According to DFT (r2SCAN), Sr2Pt4Ga3P in #115 has a real part of the dielectric function at 633 nm of -9.0 and an Im(ε) at 633 nm of 17.